{"compound": "orthorhombic K2TlAgBr5", "space_group": "Cmc21, orthorhombic", "method": "r2SCAN+rVV10", "ΔHf [eV atom⁻¹]": -1.19}